Calculated properties

* thermal ALD of Rh on Rh(111) from [RhCl(CO)2]2, then chd, doses: 10 Pa for 2 s then 100 Pa for 10 s, with 5 s purges, chd: 1,3-cyclohexadiene: a mean-field microkinetic model on RPBE//rev-vdW-DF2 (worse than guessing on published processes) (remark: this model missed its lab check; the model has no sink for the precursor's carbon, so any that stays limits growth; no growth of Rh; that may be false, as this functional puts deposition too far uphill) net growth per cycle (GPC) of Rh at 100 °C 0.00 atoms/nm²